Computed values

the reaction Cu(acac)* + H* → Cu* + Hacac* on Al/Cu-terminated η2-CuAl(001) (axes b < c < a), Hacac: acetylacetone (enol), acac: acetylacetonate; rev-vdW-DF2 (remark: the saddle is only one stage's, and another may be higher; DFT didn't follow the whole path); Cu-O separation at the saddle point for the dissociating bond: 2.08 Å; forming O-H bond distance at the TS: 1.33 Å; absolute value of the transition-state imaginary frequency, frozen slab: 1047 cm⁻¹; net charge on the adsorbate at the saddle point (Bader partitioning): -2.07 e; change in forward activation energy on including zero-point energy: -0.05 eV